Task: estimate the r2SCAN meta-GGA result for the 14 non-hydroxyl O atoms (those within 4 Å of the defect) at interstitial H (charge +1; as a hydroxyl; nearest metals Ga at 2.3 Å, Zn at 2.6 Å, Zn at 2.6 Å, Ga at 3.1 Å and Zn at 3.1 Å) in amorphous oxide of Ga and Zn in the atomic ratio 2:1 (remark: not checked against measurements; a learned potential made the glass; without the cell's charged background, about 0.2 eV higher per unit of positive charge).
Answer: mean initial-state O 1s binding-energy shift (relative to the same atoms without the defect) 0.06 eV

Q: What does HSE06 ΔSCF on r2SCAN geometries give for a Zn atom (with a share of the trapped electrons; neighbours O at 1.93, 2.01 and 2.05 Å; nearest metal Ga at 2.50 Å; 2.74 Å from the defect) at interstitial H (charge -1; as a hydroxyl; nearest metals Zn at 2.4 Å, Zn at 2.4 Å, Zn at 2.6 Å, Zn at 2.7 Å and Zn at 3.2 Å) in amorphous Ga-Zn oxide (Ga:Zn = 1:1) (remark: not checked against measurements; a learned potential made the glass; metals trap two of the electrons; includes a lasting rearrangement of the glass; without the cell's charged background, about 0.2 eV higher per unit of positive charge)?
A: The core-level Zn 2p binding-energy shift (relative to its element's mean in the defect-free film) is -0.48 eV.

Task: estimate the BEEF-vdW on rescaled rev-vdW-DF2 geometries result for Si-for-Ti substitution at one site 0.2 Å below the TiN(100) surface (remark: the same calculation in rev-vdW-DF2 missed its lab check on pure metals; reference state: run without spin, though it may be magnetic).
Answer: segregation energy (from the like site 4.2 Å deep, negative if this site is favored) -0.23 eV

Task: estimate the DD-RSH-CAM result for a potassium dopant on a zinc site in Zn4SeS3 in P-43m, no. 215 (an ordered alloy) (remark: a lower state may be missing; a charge may not be stable; this method missed its lab check on levels).
Answer: zero phonon line (electron capture at charge 0) 2.86 eV, relaxation energy (electron capture at charge 0) 0.42 eV, mean phonon energy (electron capture at charge 0) 24 meV, classical barrier to nonradiative capture (electron capture at charge 0) 3.53 eV, emission peak if radiative (electron capture at charge 0) 2.44 eV and emission width at 300 K (electron capture at charge 0) 0.36 eV

Q: What does r2SCAN-D4/SMD//B3LYP-D4 give for the aqueous oxidation of the Si-Ge bond of SiH(OH)2-GeH3 (a cluster model of SiGe) by H2O2 with NH3 (3 further explicit waters, etchant at 1 mol/L, its parts already together, multistep oxidation) (remark: this method missed its lab check; ωB97M-V's barriers for Ge and SiGe are far above those from measured etch rates)?
A: The Gibbs energy barrier at 25 °C (largest rise from the reactants or any minimum reached first) is 33.4 kJ/mol and the log10 of the Eyring rate per bond in s⁻¹ (25 °C, 1 mol/L of preassociated etchant) is 6.9.

Task: estimate the r2SCAN on HSE06 geometries result for Re on Ga's site in InGaZnO4 in P2/m (Ga and Zn ordered in rows, charge +1, spin 3/2, about C1 symmetry, nucleus: In with 6 O at 2.14 to 2.24 Å, 3.64 Å from the atom with the most spin).
Answer: quadrupole coupling eQVzz/h of ¹¹⁵In 147 MHz and net spin on the atom (in its Voronoi cell) 0.007 electrons

Q: What does PBE0-D3(BJ)/SMD//B3LYP-D4 give for the aqueous reaction H14F2Si10 (SMILES F[Si]1(F)[SiH]2[SiH2][SiH]3[SiH2][SiH]([SiH2]2)[SiH2][SiH]1[SiH2]3) + NH2OH → H17F2NOSi10 (SMILES NO[Si](F)(F)[SiH]1[SiH2][SiH]2[SiH2][SiH2][SiH2][SiH]([SiH2]2)[SiH2]1) (undissociated molecules at 1 mol/L in pure water, no explicit solvent) (remark: checked against only a few measurements)?
A: The Gibbs energy of reaction at 25 °C is -45.5 kJ/mol.

Q: What does PW6B95-D3(BJ)//ωB97X-D3(BJ) give for the homogeneous gas reaction W(CH3)6 + NH2 → W(CH2)(CH3)5 + NH3 (abstraction route) (remark: the same calculation in ωB97M-V missed its lab check on activation energies)?
A: The activation enthalpy at 298 K (from separated reactants, doublet path) is 7.5 kJ/mol.

Q: What does r2SCAN meta-GGA give for an O atom (bonded to 3 Ga; 3.68 Å from the defect) (the lower in shift of 2 such) at an O vacancy (charge 0; the missing O was bonded to 4 Ga; nearest metals Ga at 2.0 Å, Ga at 2.1 Å, Ga at 2.3 Å, Ga at 2.3 Å and Ga at 3.1 Å) in Ga2O3 in the amorphous phase (remark: not checked against measurements; a learned potential made the glass; with the core hole its sign may differ)?
A: The initial-state O 1s binding-energy shift (relative to its element's mean in the defect-free film) is -0.87 eV and the initial-state O 1s binding-energy shift (relative to the same atom without the defect) is -0.07 eV.

Q: What does harmonic transition-state theory on r2SCAN+rVV10//rev-vdW-DF2 give for the reaction Al(CH3CH(CH2)CH3)2(Me-amd)* → Al(CH3CH(CH2)CH3)2* + Me-amd* on Al/Cu-terminated η2-CuAl(001) (axes b < c < a) (Me-amd: N,N'-dimethylacetamidinate) (remark: the same calculation in rev-vdW-DF2 missed its lab check on barriers; no saddle, as the path falls straight to the products)?
A: The log10 of the backward rate constant in s⁻¹ (300 °C, per site at unit coverages) is 7.9 and the log10 of the reaction probability per collision from the gas (300 °C) is 0.0.

Task: estimate the r2SCAN+rVV10//rev-vdW-DF2 result for Ru(Me-amd)2(CO)2 adsorbed on Ru(10-15) precovered with 23.6 B per nm² (1.69 nm² cell, Me-amd: N,N'-dimethylacetamidinate) (remark: the same calculation in rev-vdW-DF2 missed its lab check on clean surfaces; an adsorbed state may be short-lived; the search may have missed a lower arrangement of the layer; the clean surface was searched harder than the layer; it binds differently on the clean surface).
Answer: change in adsorption energy from the clean surface (positive if weaker) 2.81 eV

Task: estimate the r2SCAN meta-GGA result for a Zn atom (bonded to 5 O; 3.71 Å from the defect) at an O vacancy holding two H (charge 0; as two H on metals; the missing O was bonded to 3 In; nearest metals In at 2.0 Å, In at 2.1 Å, In at 2.2 Å, In at 3.3 Å and Zn at 3.3 Å) in amorphous oxide of In and Zn in the atomic ratio 5:1 (remark: such values missed their lab check; a learned potential made the glass).
Answer: quadrupole coupling C_Q of ⁶⁷Zn -22.4 MHz and field-gradient asymmetry η 0.41

Q: What does r2SCAN on r2SCAN+rVV10 geometries give for the reaction Si-O + H2S → Si-SH + H-O of one molecule with one Si-O bond in amorphous SiO2 with one OH group to six Si (modelled as Si36O75H6) (at one 1.61 Å bond picked as typical, with the attacked Si bonded to 4 O, and the leaving O to 2 Si at an angle of 150° to the bond) (remark: the same calculation in r2SCAN+rVV10 missed its lab check on reaction energies; the glass is a bond-switching model)?
A: The reaction energy (from the free gas and the empty glass, negative if favourable) is 1.97 eV.

Q: What does LAK on r2SCAN geometries give for an O atom (bonded to 3 In and 1 Zn; 3.16 Å from the defect) at an O vacancy holding one H (charge +1; as H on metal; the missing O was bonded to 3 In; nearest metals In at 1.9 Å, In at 2.3 Å, In at 2.6 Å, Zn at 3.3 Å and Zn at 3.3 Å) in amorphous oxide of In and Zn in the atomic ratio 1:1 (remark: such values missed their lab check; a learned potential made the glass; includes a lasting rearrangement of the glass)?
A: The quadrupole coupling C_Q of ¹⁷O is 2.58 MHz.

Q: What does HSE06 band edges on the r2SCAN+rVV10 line-up give for a short-circuited Ir(111)/Hf0.5Zr0.5O2(111)/Ir(111) capacitor with the film in the ferroelectric Pca2_1 phase (6 cation planes thick, ordered alloy, fcc Ir strained to fit the film, abrupt single-domain model, polarization counted from cubic fluorite, with 1/2 O added and 1/2 H added for each outermost cation at its top interface, polarized away from the top interface) (remark: this method missed its lab check)?
A: The electron barrier (interface that the polarization points away from) is 3.01 eV, the electron barrier (interface that the polarization points toward) is 2.76 eV, the hole barrier (interface that the polarization points away from) is 2.74 eV and the hole barrier (interface that the polarization points toward) is 3.00 eV.

Q: What does HSE06 on r2SCAN geometries give for a Zn atom (neighbours O at 1.94, 1.98 and 2.03 Å; H at 1.68 Å; nearest metal Zn at 2.90 Å; 1.68 Å from the defect) at an O vacancy holding two H (charge 0; as two H on metals; the missing O was bonded to 4 Zn; nearest metals Zn at 2.0 Å, Zn at 2.1 Å, Zn at 2.4 Å, Zn at 2.8 Å and Zn at 2.9 Å) in amorphous oxide of Ga and Zn in the atomic ratio 1:5 (remark: such values missed their lab check; a learned potential made the glass; includes a lasting rearrangement of the glass)?
A: The quadrupole coupling C_Q of ⁶⁷Zn is -17.0 MHz and the field-gradient asymmetry η is 0.34.

Q: What does transition-state theory with Eckart tunneling on PW6B95-D3(BJ)//ωB97X-D3(BJ) give for the gas-phase ligand-exchange reaction IrCl3 + SiH2I2 → IrCl2I + SiH2ClI (remark: not checked against measurements; overstated, as the saddle lies below the reactants; strong spin-orbit coupling is left out)?
A: The log10 of the rate constant in cm³ molecule⁻¹ s⁻¹ (100 °C, high-pressure limit) is -9.8, the log10 of the rate constant in cm³ molecule⁻¹ s⁻¹ (200 °C, high-pressure limit) is -10.3, the log10 of the rate constant in cm³ molecule⁻¹ s⁻¹ (300 °C, high-pressure limit) is -11.1 and the log10 of the rate constant in cm³ molecule⁻¹ s⁻¹ (400 °C, high-pressure limit) is -11.8.

Q: What does PBEsol on HSE06 geometries give for Cl on O's site next to Nb on Zr's site in monoclinic ZrO2 in P21/c (charge +1, spin 1/2, on the O site with 3 Zr at a mean 2.09 Å, about C1 symmetry, nucleus: O with 1 Nb at 2.12 Å and 3 Zr at 2.18 to 2.43 Å, 2.12 Å from the atom with the most spin)?
A: The isotropic ¹⁷O hyperfine coupling a is 1.18 MHz, the axial ¹⁷O hyperfine coupling b (A∥ = a + 2b) is -2.71 MHz, the quadrupole coupling eQVzz/h of ¹⁷O is 1.81 MHz and the net spin on the atom (in its Voronoi cell) is 0.020 electrons.

Q: What does r2SCAN+rVV10//rev-vdW-DF2 give for SiCl2* on Si-terminated HfSi(210) (cell axes b < c < a) (remark: the same calculation in rev-vdW-DF2 missed its lab check)?
A: The adsorption energy (negative if bound) is -2.86 eV and the formation energy (against HCl(g), SiH4(g) and H2(g)) is -2.77 eV.

Q: What does PBEsol ΔSCF on r2SCAN geometries give for Si on B's site next to a vacancy of B in BN in F-43m (charge -2, atom: N with 2 B at 1.46 Å and 1 Si at 1.61 Å, 1.6 Å from the defect) (remark: such values missed their lab check)?
A: The core-level N 1s binding-energy shift (relative to the perfect crystal) is -3.09 eV.

Task: estimate the HSE06 hybrid DFT result for Ga on As's site next to O on As's site in zinc-blende GaAs in F-43m (in its lowest form at each charge).
Answer: transition level above the valence band top at a hydrostatic volume change of -1.5% (0/-1) 0.483 eV, transition level above the valence band top at a hydrostatic volume change of +1.5% (0/-1) 0.510 eV, transition level above the valence band top at -2% biaxial strain in the (001) plane in the most favourable orientation (0/-1) 0.383 eV, transition level above the valence band top at +2% biaxial strain in the (001) plane in the most favourable orientation (0/-1) 0.405 eV, transition level above the valence band top at -1% strain under uniaxial stress along [110] in the most favourable orientation (0/-1) 0.469 eV and transition level above the valence band top at +1% strain under uniaxial stress along [110] in the most favourable orientation (0/-1) 0.482 eV

Task: estimate the r2SCAN on r2SCAN+rVV10 geometries result for an F atom (in C5H3F6O2; bonded to C; one of 6 alike) of reacted hexafluoroacetylacetone (enol) (turned into C5H3F6O2 (with H from the slab, on Si)) on hydrogen-terminated silicon (110) with one hydrogen atom on each outermost silicon atom (coverage 0.80 per nm²) (remark: other products may be lower).
Answer: Bader charge of F (ground state) -0.66 e, Bader charge of F (with the core hole, counting its charge) 0.07 e, adsorbate's gain of Bader electrons with the core hole (which overstates the charge transfer) 0.07 and range of the initial-state F 1s shifts over the like atoms (highest less lowest) 0.25 eV

Task: estimate the ωB97M-V/C-PCM//B3LYP-D4 result for the formation of H2O and GeF2(OH)(OGeH3) from H2O2 and GeF2(OH)(GeH3) in aqueous solution (undissociated molecules at 1 mol/L in pure water, no explicit solvent) (remark: checked against only a few measurements).
Answer: Gibbs energy of reaction at 25 °C -344.1 kJ/mol

Q: What does RPBE//r2SCAN+rVV10 give for the reaction Cl* → Cl(g) (desorption of a radical) at a surface Al atom on otherwise clean AlAs(110) surface (a neighbouring As bears nothing, 1.36 nm² cell) (remark: not checked against measurements)?
A: The desorption energy is 2.71 eV.